Ni3CuSnP10 (space group R3m, No. 160) | PBE | formation energy -0.16 eV per atom